r²SCAN gives Ca2NiAu3Ga4 [P-4m2] an ε′(633 nm) of -11 and an imaginary relative permittivity (2nk) at 633 nm of 15.